Simulation summary

When neutral Mo<sub>Cr</sub> in Mn<sub>3</sub>CrMo<sub>2</sub> [R-3m, rhombohedral] (24-atom simulation cell) is calculated with GGA-PBEsol, the density of states within about 0.4 eV of the Fermi level is 1.301 states/eV per atom.
When Bi<sub>Pd</sub> in Pd<sub>2</sub>B [Pnnm, orthorhombic] (1 of 16 replaced) is calculated with AM05, the density of states within about 0.4 eV of the Fermi level is 0.264 states/eV per atom.
When Pt<sub>2</sub>ZrSi<sub>2</sub> [P4/nmm, tetragonal] is calculated with r2SCAN meta-GGA, the density of states within about 0.4 eV of the Fermi level is 0.370 states/eV per atom.
We ran DFT-LDA on In substituting for Si (9-fold site) in LaNi6Si4 [P-6m2] (1 in 12) and found that its density of states within about 0.4 eV of the Fermi level is 0.566 states/eV per atom.
When Zn substituting for Cu (5-fold site) in CaCu2As2 [Cmme] (1 in 12) is calculated with GGA-PBEsol, the density of states within about 0.4 eV of the Fermi level is 0.259 states/eV per atom.
When Na<sub>Si</sub> in L21 Co<sub>2</sub>MnSi (1 of 8 replaced) is calculated with GGA-PBEsol, the density of states within about 0.4 eV of the Fermi level is 0.412 states/eV per atom, the spin polarisation near the Fermi level is 71.94 %, the net spin moment of the cell is 37 μB and the largest spin moment on one atom is 2.902 μB.
We ran DFT-LDA on OsOBrCl [C2/c, monoclinic] and found that its density of states within about 0.4 eV of the Fermi level is 0.251 states/eV per atom and its energy of mixing from OsOCl2 and OsOBr2 in the Immm structure is 4.886 meV/atom.
When AlTi<sub>8</sub>S<sub>9</sub> [R3m, rhombohedral] (dopants on mutually distant sites) is calculated with GGA-PBEsol, the density of states within about 0.4 eV of the Fermi level is 0.368 states/eV per atom.
We ran TM on FeCdGe<sub>2</sub>O<sub>6</sub> [C2/c, monoclinic] and found that its density of states within about 0.4 eV of the Fermi level is 0.266 states/eV per atom and its largest spin moment on one atom is 0.008 μB.
When neutral Se<sub>Ag</sub> (site 1 of 2) in AlCuAg<sub>2</sub>Se<sub>4</sub> [I-4, tetragonal] (32-atom simulation cell) is calculated with r2SCAN+D3(BJ)-ATM, the density of states within about 0.4 eV of the Fermi level is 0.553 states/eV per atom.
When Ti<sub>5</sub>Te<sub>4</sub> [I4/m, tetragonal] is calculated with r2SCAN+rVV10, the density of states within about 0.4 eV of the Fermi level is 0.819 states/eV per atom.
When IrTa<sub>4</sub>C<sub>2</sub> [P2<sub>1</sub>/m, monoclinic] is calculated with r2SCAN meta-GGA, the density of states within about 0.4 eV of the Fermi level is 0.455 states/eV per atom.
We ran r2SCAN+SOC on neutral H<sub>i</sub> in NbHf<sub>5</sub>N<sub>6</sub> [P-6m2, hexagonal] (48-atom simulation cell) and found that its density of states within about 0.4 eV of the Fermi level is 0.228 states/eV per atom.
When Ni<sub>Ru</sub> (next to 2 Mo, 5 Ru, 2 Ta and 4 W) in Ru<sub>5</sub>MoW<sub>2</sub>Ta<sub>2</sub> [P2/m, monoclinic] (1 of 15 replaced) is calculated with GGA-PBEsol, the density of states within about 0.4 eV of the Fermi level is 0.657 states/eV per atom.
When neutral Ga<sub>Pt</sub> (site 3 of 4) in GaPt<sub>9</sub>Hf<sub>2</sub> [P4/mmm, tetragonal] (24-atom simulation cell) is calculated with r2SCAN meta-GGA, the density of states within about 0.4 eV of the Fermi level is 0.297 states/eV per atom.
We ran r2SCAN meta-GGA on Ba<sub>La</sub> in AgLa<sub>2</sub>F<sub>8</sub> [C2/m, monoclinic] (1 of 6 replaced) and found that its density of states within about 0.4 eV of the Fermi level is 0.215 states/eV per atom.
When Cu<sub>Co</sub> in CoVSrP<sub>2</sub> [I-4m2, tetragonal] (1 of 5 replaced) is calculated with GGA-PBEsol, the density of states within about 0.4 eV of the Fermi level is 0.763 states/eV per atom, the spin polarisation near the Fermi level is 10.62 %, the net spin moment of the cell is 3.437 μB and the largest spin moment on one atom is 0.656 μB.
We ran r2SCAN meta-GGA on a neutral Al vacancy (next to 8 Al and 4 Mo) in TiNbMo2Al12 [I4/mmm] (32-atom cell) and found that its density of states within about 0.4 eV of the Fermi level is 0.228 states/eV per atom.
When Pt<sub>3</sub>Nb<sub>2</sub>S<sub>2</sub>Se<sub>8</sub> [C2/m, monoclinic] is calculated with rev-vdW-DF2, the density of states within about 0.4 eV of the Fermi level is 0.366 states/eV per atom.
We ran r2SCAN meta-GGA on HfSb [P2<sub>1</sub>3, cubic] and found that its density of states within about 0.4 eV of the Fermi level is 0.377 states/eV per atom, its shear modulus (Hill average) is 61.52 GPa, its Young's modulus (Hill average) is 157.1 GPa, its elastic constant C11 is 230.8 GPa, its elastic constant C12 is 60.93 GPa and its elastic constant C44 is 49.47 GPa.
We ran GGA-PBEsol on Co<sub>5</sub>Ru<sub>3</sub> [Cmm2, orthorhombic] and found that its density of states within about 0.4 eV of the Fermi level is 1.290 states/eV per atom, its spin polarisation near the Fermi level is 3.29 % and its largest spin moment on one atom is 1.147 μB.
We ran r2SCAN meta-GGA on B<sub>O</sub> in In<sub>2</sub>Ba<sub>4</sub>O [P2<sub>1</sub>/m, monoclinic] (1 of 4 replaced) and found that its density of states within about 0.4 eV of the Fermi level is 0.732 states/eV per atom.
When AlPdSrBa [R3m, rhombohedral] is calculated with HSE12s, the density of states within about 0.4 eV of the Fermi level is 0.789 states/eV per atom.
We ran GGA-PBEsol on Ni<sub>Bi</sub> in rhombohedral Bi (1 of 32 replaced) (remark: doubtful: it relaxed to a cell whose proportions differ from the given one's by over 8%) and found that its density of states within about 0.4 eV of the Fermi level is 0.413 states/eV per atom.